| Compound | Symmetry | Case | Method | Remark | Result |
|---|---|---|---|---|---|
| InAuSb | #216 | (110) face, 9.4 Å thin film | r2SCAN | doubtful | DOS within ~0.2 eV of EF 0.492 states/eV per atom |
| Ti3TaMo8 | Immm | - | PBEsol | - | DOS within ~0.4 eV of EF 0.753 states/eV per atom |
| PtSe | P42/m | neutral Pt interstitial, 32-atom cell, Pt-rich | PBEsol | - | formation enthalpy 2.80 eV |
| CsCl-type InRh | - | - | WC | - | DOS within ~0.4 eV of EF 0.517 states/eV per atom |
| Mg3BN3 | P4/mmm | Be substituting for Mg (4-fold site), 1 in 12 | HSE12s | - | calculated maximum gap around the Fermi energy 1.487 eV; calculated occupied-unoccupied gap 1.487 eV |
| PtRu2Nb | #123 | - | PBEsol | - | DOS within ~0.4 eV of EF 0.772 states/eV per atom |
| AlCoTi | #194 | Al-site Ga (Ga_Al) (site 1 of 2), 1 out of 12 | r2SCAN | doubtful: the average over energy may be far from the value at the Fermi level itself, and can even change the other way | DOS within ~0.4 eV of EF 0.338 states/eV per atom |
| CuTiHf | #107 | (110) face, 10.7 Å thin film | HISS | doubtful: it includes the strain energy of another functional's geometry | surface energy 2.19 J/m^2 |
| AlFe2CrB4 | #47 | Al-site Ga (Ga_Al), 1 out of 4 | PBEsol | - | substitution energy E_sub 0.70 eV |
| ZrHf2Sc8 | #2 | - | HISS | - | calculated energy band gap 0.00 eV |
| Y5SiSe5 | #12 | (100) face, 18.2 Å thin film | HSE12 | - | calculated energy band gap 0.00 eV |
| Al2Pd2Ti3 | #166 | neutral Al-on-Ti antisite (Al_Ti) (next to 6 Al, 4 Pd and 4 Ti), 28-atom host supercell | PBEsol+DMFT | - | long-time d-shell moment in the paramagnet (maximum over sites) 0.689 Bohr magnetons; largest unscreened (instantaneous) d-shell local moment 1.750 Bohr magnetons |
| BaAu8Cu4 | C2/m | - | r2SCAN | - | lattice parameter a 10.65 Å; lattice parameter b 9.206 Å; c 5.348 Å |
| zincblende MgTe | - | Te-site Si (Si_Te), 1 out of 16 | r2SCAN | - | substitution energy E_sub 4.90 eV |
| Ni4Co3Fe2 | #12 | (001) face, 10.5 Å thin film | r2SCAN | - | DOS within ~0.2 eV of EF 0.692 states/eV per atom; spin polarisation near the Fermi level -68.27 %; largest local spin magnetic moment μ_spin 3.220 Bohr magnetons |
| anti-post-perovskite V3PN | - | - | PBEsol | - | DOS within ~0.2 eV of EF 0.738 states/eV per atom |
| Ni2Si | P-62m | - | BEEF-vdW | doubtful: the average over energy may be far from the value at the Fermi level itself, and can even change the other way | DOS within ~0.4 eV of EF 0.419 states/eV per atom |
| Zn5HgS6 | #156 | S-site P (P_S) (site 5 of 6), 1 out of 24 | r2SCAN+D3(BJ)-ATM | doubtful: the moment doesn't fit the electron count, so bands are partly filled on this k-mesh | calculated maximum gap around the Fermi energy 1.226 eV; calculated occupied-unoccupied gap 0.000 eV |
| Pb5CdSe3Te3 | Pmm2 | Sb substituting for Pb (site 3 of 5), 1 in 10 | HSE06 | doubtful: it includes the strain energy of another functional's geometry | substitution energy E_sub 1.37 eV |
| Os2Sb2TeS | #2 | - | MS-PBEl | doubtful: it includes the strain energy of another functional's geometry | formation energy referenced to the P21/c phases of OsSbTe and OsSbS 55.96 meV/atom |
| Co6BSn2 | #225 | (111) face, 8.6 Å thin film | HSE06 | doubtful | net magnetic moment μ 1.20 Bohr magnetons per atom |
| CaRhN | P4/mmm | - | MS0 | - | DOS within ~0.4 eV of EF 0.388 states/eV per atom |
| In8CoCa2 | #123 | neutral Ca monovacancy (V_Ca), 33-atom host supercell | HSE06 | - | DOS within ~0.4 eV of EF 0.368 states/eV per atom |
| MnRb4Br6 | #167 | neutral Rb monovacancy (V_Rb) (8-fold site), 44-atom supercell, referenced to the pure elements | r2SCAN | - | formation enthalpy 4.41 eV |